r²SCAN+rVV10 run on α-cristobalite SiO2(101) surface with 4.9 single silanol groups per nm², band of the Si-O stretch of OH bonded to Al and Si (one mode per cell) at the reacting site before the step Al-O-H* + Hf(NMe2)4 → Al-O-Hf(NMe2)3* + HNMe2 (earlier: AlMe3 monomer binds at O-H and loses Me as CH4, then H2O replaces the grafted group's Me with OH, releasing CH4 (twice)), cell area 1.6 nm² (remark: less sure, as it couples to atoms that were held) finished: share of the named motion in the band = 79 %